DFT results

HISS+SOC predicts that HgAlSCl in P3m1, trigonal has a CBM effective mass of 0.28 m₀.
PBEsol gives CuAlSeTe in Cc, monoclinic a CBM effective mass of 0.10 m₀.
rVV10 predicts that a freestanding sheet of PbMn₂Br₆ in C2/m, monoclinic (2 layers) (remark: doubtful: the k-points may have missed a band edge, or a crossing of bands) has a CBM effective mass of 1.74 m₀.
r2SCAN+SOC predicts that ZnSiSbAs in I2₁2₁2₁, orthorhombic has a CBM effective mass of 0.09 m₀.
PBEsol+D3(BJ) gives AgPb2ClBr4 in C2/m a CBM effective mass of 0.37 m₀.
mBEEF gives Rb₃HCl₂ in P-3m1, trigonal a CBM effective mass of 0.51 m₀.
optPBE-vdW predicts that ZrTi₂Pd₃GeSi₂ in Cm, monoclinic (remark: doubtful) has a CBM effective mass of 1.03 m₀.
LDA predicts that Sr₃Ca₃Ga₄P₈ in C2, monoclinic has a CBM effective mass of 0.38 m₀.